clean TiN(100) surface, surface Ti atom (bonded to 5 N, and to W of the adsorbate; level with the adsorbate-free surface's top heavy atom) beside the adsorbed product of the step W(CO)6 → W(CO)5* + CO*, adsorbate coverage of 0.86 per nm² by r2SCAN ΔSCF on r2SCAN+rVV10 geometries (remark: its lab check passed, but had no case like this; the program warned about the relaxation's electronic state; its calibration, in a metal, may not carry over; the product may have lower forms) => Ti 2p3/2 binding energy (referenced to the Fermi level, calibrated to one measured line) 455.02 eV